Computed values

According to SevenNet-l3i5 (machine-learned potential), FeMo$_{2}$Mn$_{2}$ (P4/m) (1/1 superlattice) has a volume per atom of 13 Å3/atom. According to PET-OMAD-S (machine-learned potential), CaLaTeSe (P4/mmm) (1 + 1 superlattice) has a volume per atom of 29 Å3/atom. According to r2SCAN, MnLi$_{2}$Br$_{2}$Cl$_{2}$ (Pmm2) (2/2 superlattice) has a volume per atom of 22 Å3/atom. At the MACE-MPA-0 (machine-learned potential) level, BiSnNiSb (Pm) (1/1 superlattice) shows a volume per atom of 30 Å3/atom.